DFT-LDA run on BaAgAuF6 (C2) finished: E_form = -2.15 eV atom⁻¹
DFT (PBEsol) run on Pb₄SiGe₅ (Cm) finished: E_form = 0.25 eV atom⁻¹
DFT (PBEsol) run on Nb5VAl2 (I4/mmm) finished: E_form = -0.13 eV atom⁻¹
DFT (PBEsol) run on Cs2LiAg3Cl4I2 (P1) finished: E_form = -1.16 eV atom⁻¹
PET-OMat-S (machine-learned potential) run on ZrNiCuZn (F-43m) finished: E_form = -0.30 eV atom⁻¹
hybrid DFT (HSE06) run on BiInSe₂ (R3m) finished: E_form = -0.37 eV atom⁻¹
DFT (r2SCAN) run on NaCd2AlS4 (I-42m) finished: E_form = -1.13 eV atom⁻¹
PET-OMat-S (machine-learned potential) run on BeZnSeTe (R3m) finished: E_form = -0.57 eV atom⁻¹
DFT (PBEsol) run on ilmenite-type SnMgO₃ finished: E_form = -2.20 eV atom⁻¹
PET-OMat-S (machine-learned potential) run on CdZnGe₂Bi₄ (I4̄) finished: E_form = 0.16 eV atom⁻¹
DFT (r2SCAN) run on MgCdTe2 (I-42d) finished: E_form = -0.81 eV atom⁻¹
DFT (r2SCAN) run on Au₂Zr₃Hf (P4mm) finished: E_form = -0.46 eV atom⁻¹
hybrid DFT (HSE06) run on SnNa₂F₆ (P3̄1m) finished: E_form = -2.80 eV atom⁻¹
r²SCAN+D4 run on InAl₃S₄Se₂ (Cm) (remark: doubtful: it includes the strain energy of another functional's geometry) finished: E_form = -1.08 eV atom⁻¹
DFT (r2SCAN) run on Pd₃NaB (P6/mmm) finished: E_form = -0.34 eV atom⁻¹
rev-vdW-DF2 run on Zr₄Sc (I4/m) finished: E_form = 0.02 eV atom⁻¹
DFT (r2SCAN) run on BeAg2PbTe4 (I-42m) finished: E_form = -0.18 eV atom⁻¹
DFT (r2SCAN) run on LiRb₂OCl (P4/mmm) finished: E_form = -1.74 eV atom⁻¹
DFT (PBEsol) run on Ta₃B₂S (P6₃/mmc) finished: E_form = -0.82 eV atom⁻¹
hybrid DFT (HSE06) run on V2CuGa (P4/mmm) finished: E_form = -0.16 eV atom⁻¹
GAM run on YSi₂TaO₈ (I4̄m2) (remark: doubtful: it includes the strain energy of another functional's geometry) finished: E_form = -2.61 eV atom⁻¹
hybrid DFT (HSE06) run on CaH4O2Br2 (C2/m) finished: E_form = -1.49 eV atom⁻¹
DFT-LDA run on SnGe₃Te₄ (Pm3̄m) finished: E_form = -0.10 eV atom⁻¹
DFT (r2SCAN) run on SrK₂SiO₄ (I4̄2m) finished: E_form = -2.55 eV atom⁻¹
WC run on In₂Cu₃ (C2/m) (remark: doubtful: it includes the strain energy of another functional's geometry) finished: E_form = 0.08 eV atom⁻¹
DFT (r2SCAN) run on GaCuCaBa (R3m) finished: E_form = -0.26 eV atom⁻¹
DFT (PBEsol) run on Zn₃Hg₃SeS₃Te₂ (Cm) finished: E_form = -0.36 eV atom⁻¹
r²SCAN+SOC run on Zn₃Cu₂La (P6/mmm) finished: E_form = -0.31 eV atom⁻¹
DFT (PBEsol) run on In₃MgO (Pm3̄m) finished: E_form = -0.22 eV atom⁻¹
hybrid DFT (HSE06) run on InB₃P₃Sb (P3m1) finished: E_form = 0.13 eV atom⁻¹
DFT (r2SCAN) run on CsLiZnSe2 (I-4m2) finished: E_form = -1.28 eV atom⁻¹
PET-OMat-S (machine-learned potential) run on Sr2Cu3Sn (R-3m) finished: E_form = -0.14 eV atom⁻¹